At the r2SCAN level, HgFrF4 [C2/c] shows a n(Hg 5d) per atom summed over filled states of 9.5, a mercury 5d band centre (filled states only, valence band top at zero) of -5.22 eV, a n(F 2p) per atom summed over filled states of 5.6 and a fluorine 2p band centre (filled states only, valence band top at zero) of -2.40 eV. At the r2SCAN level, RuMn3La4Si4 [P-4m2] shows a n(La 5d) per atom summed over filled states of 2.3, an EF-referenced center of mass of the occupied La 5d partial DOS of -1.98 eV, a n(La 4f) per atom summed over filled states of 0.2, an EF-referenced center of mass of the occupied La 4f partial DOS of -1.62 eV, a n(Mn 3d) per atom summed over filled states of 5.6 and an EF-referenced center of mass of the occupied Mn 3d partial DOS of -3.12 eV. According to r2SCAN, Ta3GeC [Cmcm] has a n(C 2p) per atom summed over filled states of 3.3 and an EF-referenced center of mass of the occupied C 2p partial DOS of -5.01 eV. According to r2SCAN+rVV10, Fr2AuSbCl6 [Fm-3m] has a n(Au 5d) per atom summed over filled states of 9.7, a gold 5d band centre (filled states only, valence band top at zero) of -2.95 eV, a n(Sb 5s) per atom summed over filled states of 1.9, an antimony 5s band centre (filled states only, valence band top at zero) of -8.62 eV, a n(Sb 5p) per atom summed over filled states of 2.0 and a n(Cl 3p) per atom summed over filled states of 5.5. At the r2SCAN+rVV10 level, AgRb6Cl5 [C2/m] shows a n(Rb 4p) per atom summed over filled states of 6.0, a rubidium 4p band centre (filled states only, valence band top at zero) of -10.80 eV, a n(Ag 4d) per atom summed over filled states of 10, a silver 4d band centre (filled states only, valence band top at zero) of -2.71 eV, a n(Cl 3p) per atom summed over filled states of 5.8 and a chlorine 3p band centre (filled states only, valence band top at zero) of -2.90 eV. At the r2SCAN+rVV10 level, CaSe2 [Pa-3] shows a n(Se 4p) per atom summed over filled states of 4.8 and a selenium 4p band centre (filled states only, valence band top at zero) of -1.85 eV. According to r2SCAN, Ce3N2Te2 [C2/m] has a n(Ce 5d) per atom summed over filled states of 1.7, an EF-referenced center of mass of the occupied Ce 5d partial DOS of -3.18 eV, a n(Ce 4f) per atom summed over filled states of 1.1, an EF-referenced center of mass of the occupied Ce 4f partial DOS of -0.78 eV, a n(N 2p) per atom summed over filled states of 3.8 and an EF-referenced center of mass of the occupied N 2p partial DOS of -2.81 eV. According to r2SCAN, LaY3Co [C2/m] has a n(La 5d) per atom summed over filled states of 2.5, an EF-referenced center of mass of the occupied La 5d partial DOS of -1.45 eV, a n(La 4f) per atom summed over filled states of 0.2, an EF-referenced center of mass of the occupied La 4f partial DOS of -1.44 eV, a n(Y 4d) per atom summed over filled states of 2.0 and an EF-referenced center of mass of the occupied Y 4d partial DOS of -1.22 eV. According to r2SCAN, C36 TaCo2 [P63/mmc] has a n(Ta 5d) per atom summed over filled states of 4.2, an EF-referenced center of mass of the occupied Ta 5d partial DOS of -2.51 eV, a n(Co 3d) per atom summed over filled states of 7.7 and an EF-referenced center of mass of the occupied Co 3d partial DOS of -2.78 eV. According to r2SCAN+U, Cu3Sr2O4Br2 [I4/mmm] has a n(Cu 3d) per atom summed over filled states of 9.2, a copper 3d band centre (filled states only, valence band top at zero) of -4.12 eV, a n(O 2p) per atom summed over filled states of 5.3, an oxygen 2p band centre (filled states only, valence band top at zero) of -3.25 eV, a n(Br 4p) per atom summed over filled states of 5.7 and a bromine 4p band centre (filled states only, valence band top at zero) of -2.89 eV. According to r2SCAN, AlZnFe14 [P4/mmm] has a n(Fe 3d) per atom summed over filled states of 6.8, an EF-referenced center of mass of the occupied Fe 3d partial DOS of -2.40 eV, a n(Zn 3d) per atom summed over filled states of 9.9, an EF-referenced center of mass of the occupied Zn 3d partial DOS of -7.39 eV, a n(Al 3p) per atom summed over filled states of 2.8 and an EF-referenced center of mass of the occupied Al 3p partial DOS of -3.66 eV. At the r2SCAN level, V2GdCs3O8 [P-3m1] shows a n(Cs 5p) per atom summed over filled states of 5.9, a cesium 5p band centre (filled states only, valence band top at zero) of -6.38 eV, a n(Gd 5d) per atom summed over filled states of 1.2, a gadolinium 5d band centre (filled states only, valence band top at zero) of -2.38 eV, a n(Gd 4f) per atom summed over filled states of 7.1 and a gadolinium 4f band centre (filled states only, valence band top at zero) of -2.06 eV. At the r2SCAN level, La2Mn2Si2N [C2/m] shows a n(La 5d) per atom summed over filled states of 2.0, an EF-referenced center of mass of the occupied La 5d partial DOS of -2.67 eV, a n(La 4f) per atom summed over filled states of 0.2, an EF-referenced center of mass of the occupied La 4f partial DOS of -1.95 eV, a n(Mn 3d) per atom summed over filled states of 5.5 and an EF-referenced center of mass of the occupied Mn 3d partial DOS of -2.99 eV. According to r2SCAN, Cu4TlSe3 [P4/mmm] has a n(Tl 6s) per atom summed over filled states of 1.9, an EF-referenced center of mass of the occupied Tl 6s partial DOS of -5.22 eV, a n(Tl 6p) per atom summed over filled states of 1.0, a n(Cu 3d) per atom summed over filled states of 9.7, an EF-referenced center of mass of the occupied Cu 3d partial DOS of -2.35 eV and a n(Se 4p) per atom summed over filled states of 4.8. According to r2SCAN, Co3Fe [P4/mmm] has a n(Fe 3d) per atom summed over filled states of 6.7, an EF-referenced center of mass of the occupied Fe 3d partial DOS of -2.82 eV, a n(Co 3d) per atom summed over filled states of 7.8 and an EF-referenced center of mass of the occupied Co 3d partial DOS of -2.86 eV. At the r2SCAN level, Co6Ti2C [Fm-3m] shows a n(Ti 3d) per atom summed over filled states of 2.9, an EF-referenced center of mass of the occupied Ti 3d partial DOS of -2.85 eV, a n(Co 3d) per atom summed over filled states of 7.9, an EF-referenced center of mass of the occupied Co 3d partial DOS of -2.35 eV, a n(C 2p) per atom summed over filled states of 3.4 and an EF-referenced center of mass of the occupied C 2p partial DOS of -6.44 eV.